Calculations on RhPd6Zn5 (space group Cmmm) with DFT-r2SCAN yield a colour CIELAB (L*) of 82, a colour CIELAB (a*) of 0.00, a colour CIELAB (b*) of 3 and a colour CIELAB (C*) of 3.

Calculations on trigonal CdCoTeO₆ (space group P3̄1c, No. 163) with r2SCAN+U yield a nearest neighbours (Co–O) of 1.88 Å, a nearest neighbours (Te–O) of 1.93 Å and a nearest neighbours (Cd–O) of 2.30 Å.

With r2SCAN+rVV10, we obtain for monoclinic C₈H₁₆N₂O₂S₂ (space group P2₁/c, No. 14) an electrons per atom (filled shells, N 2p) of 3.4, a band centre from the valence band top (filled shells, N 2p) of -6.04 eV, an electrons per atom (filled shells, S 3p) of 4.4 and a band centre from the valence band top (filled shells, S 3p) of -1.44 eV.

With DFT-r2SCAN, we obtain for monoclinic Ho₂Co₃Ge₅ (space group C2/c, No. 15) a plasma frequency of 2.37 eV, a rms Fermi velocity of 2.87 ×10⁵ m/s, a resistivity times mean free path of 29.1 ×10⁻¹⁶ Ω m², a lowest plasma frequency of 2.20 eV, a highest plasma frequency of 2.54 eV and a resistivity times mean free path along best axis of 26.1 ×10⁻¹⁶ Ω m².